* perovskite superlattice with SrTiO3 and CaTiO3 layered parallel to the (111) plane, 2/2 cation-layer stacking, stress-free: PBEsol (remark: not checked against measurements) E − 0.5 E(perovskite SrTiO3) − 0.5 E(perovskite CaTiO3) 61.5 meV per formula unit